DFT results

Formula & Symmetry & System & Theory & Average distance between As and its 3 nearest neighbours [Å] \\
\hline
SbAsS$_2$I$_2$ & Pmc2$_1$, #26 & 2 + 2 superlattice & r²SCAN+D3(BJ) & 2.472 \\